Calculated properties

Formula & Space group & Method & Result & observed \\
\hline
BaO3Ti & Cmc21, #36 & r2SCAN meta-GGA & static dielectric constant ε0 95 & BaO3Ti (P4mm): static permittivity = 1200 (298 K) \\
In2Se5Ti & C2/m, #12 & r2SCAN meta-GGA & ΔEf -0.8 eV/atom & - \\
CGaSc3 (1 0 0) surface & Pm-3m, #221 & r2SCAN meta-GGA & γ_surf 1.6 J m⁻² & - \\
SiOSe & P21/c & r2SCAN meta-GGA & ΔEf -1.7 eV/atom & - \\